TaI2 adsorbed on Al-terminated Al3Ta(110) precovered with 9.3 C per nm² (1.4 nm² cell) was studied in rev-vdW-DF2 (remark: the surface itself rearranges; the layer rearranges into a lower form than its reference; a pose with a barely broken bond is lower; an adsorbed state may be short-lived; the layer has a lower arrangement that the search missed; the search may have missed a lower arrangement of the layer; may include a further rebuilding of the surface), where its change in work function due to adsorption equals 0.28 eV and its highest harmonic wavenumber of the adsorbate equals 172 cm-1.
Si/Ti-terminated Ti5Si3(0001) with adsorbed CCHCHCC was studied in rev-vdW-DF2, where its work-function difference between the surface with and without the adsorbate, one adsorbate per 1.44 nm² equals -0.10 eV and its highest harmonic wavenumber of the adsorbate equals 3046 cm-1.